Computed values

Crystal, Space group, Method, Cell volume per atom [Å3/atom]
CaRuSiSe5, P21, r2SCAN, 24
BaPbSn, P-3m1, r²SCAN+rVV10, 36